Measurements on undoped SrHfO3 (cubic perovskite, Pm-3m) find a band gap of 6.1 eV. With r2SCAN+rVV10, we obtain for F incorporated on the O sublattice (F_O) (4-fold site) in SrHfO3 (Imma, no. 74) (16.7% F doping) a computed widest DOS gap near the Fermi level E_F of 4.471 eV and a computed E_gap (HOMO-LUMO) of 0.000 eV. Calculations on ordered PbHf0.5Ti0.5O3 (P4mm, no. 99) with HSE (remark: doubtful: the step to a band edge, which was taken from another method's bands, may not hold here) yield a computed widest DOS gap near the Fermi level E_F of 3.599 eV and a computed E_gap (HOMO-LUMO) of 3.599 eV. Calculations on ordered Ge0.25Si0.75O2 (Cmmm, no. 65) with B3LYP yield a computed widest DOS gap near the Fermi level E_F of 6.044 eV and a computed E_gap (HOMO-LUMO) of 6.044 eV. Calculations on Se incorporated on the Sb sublattice (Se_Sb) in Al6As2PSb3 (P31m, no. 157) (16.7% Se doping) with PBEsol+D3(BJ) yield a computed widest DOS gap near the Fermi level E_F of 0.308 eV and a computed E_gap (HOMO-LUMO) of 0.000 eV.